At the r²SCAN level, diffusion of the O vacancy along the Σ3 (112)[1-10] symmetric tilt grain boundary in rock-salt MgO (defect charge state 0) (remark: this method missed its lab check; not relaxed in its magnetic state) shows an energy change on moving the defect from bulk MgO to the boundary (negative if energetically favourable) of -0.81 eV.